Simulation summary

According to DFT-HSE06, the (101) facet of tetragonal Zr2Sn (I4/mmm) (13.8 Å film) has a calculated bandgap energy of 0.00 eV. At the DFT-r2SCAN level, a slab cut parallel to the (111) plane of La6CSb2 (about 12 Å thick (on the ordered crystal's own axes), with Y for the outermost La) shows a calculated bandgap energy of 0.00 eV. According to DFT-PBEsol, L12-ordered CoNi3 has a calculated bandgap energy of 0.00 eV. According to DFT-HSE06, the (100) surface of HfCoGe2 (P4/nmm) (11.3 Å film) has a calculated bandgap energy of 0.00 eV. At the N12-SX level, orthorhombic Ga3Al2P3Sb2 (Imm2) shows a calculated bandgap energy of 1.42 eV. According to DFT-HSE06, cubic Ca3Cu4Ga4 (I-43m) has a calculated bandgap energy of 0.00 eV. At the HSE03 level, the (11-20) facet of rhombohedral MgCd4Se2Te3 (R3m) (8.9 Å film) shows a calculated bandgap energy of 2.11 eV. According to DFT-HSE06, the (010) facet of orthorhombic WMoGe2Si2 (Amm2) (4.6 Å film) has a calculated bandgap energy of 0.00 eV. According to HSE12s, the (001) facet of orthorhombic Ti5Ir6Zn (Immm) (12.3 Å film) has a calculated bandgap energy of 0.00 eV. At the HSE06+D3 level, monoclinic ZrPt2S6 (C2/m) shows a calculated bandgap energy of 1.86 eV. At the vdW-DF3-opt2 level, Hf2Ti4In2C (I4/mmm) shows a calculated bandgap energy of 0.00 eV. At the DFT-PBEsol level, monoclinic Pd2Pt3Te (C2/m) shows a calculated bandgap energy of 0.00 eV.